DFT results

lithium hexafluorotitanate (P-31m, trigonal); r2SCAN meta-GGA; heat of formation -3.51 eV per atom
lutetium chloride (R-3, rhombohedral); HSE06+D3; heat of formation -2.52 eV per atom; vs measured: LuCl3 (C2/m): formation enthalpy = -226 kcal/mol (298 K, critical evaluation of experiments)
AsCa2Te4Tl (Cm, monoclinic); r2SCAN meta-GGA; heat of formation -1.01 eV per atom
PbGeO3 (R-3); r2SCAN meta-GGA; calculated Eg (direct) 3.37 eV
Sc4Rh7Ge6 (Im-3m), compare: mixture; RPBE against the same mixture; RPBE formation energy with respect to the mixture of competing phases -56 meV/atom
RhPd2H5 (I-4m2); r2SCAN meta-GGA; mass density 8.77 g/cm³; energy relative to the most stable decomposition products 21 meV/atom; energy of cohesion 3.21 eV per atom; N(EF) 0.20 per eV per atom
cobalt dioxide (Pnnm, orthorhombic); r2SCAN+rVV10; heat of formation -1.19 eV per atom
NaSc2I6 (P3); r2SCAN+rVV10; largest local moment 0.30 μB; magnetization 0.00 T; energy of the lowest non-ferromagnetic order relative to the ferromagnetic state -26 meV per magnetic atom